Mg2Mn2SnSb (space group P4mm) was studied in r2SCAN, where its G-modulus equals 32 GPa and its elastic modulus equals 81 GPa.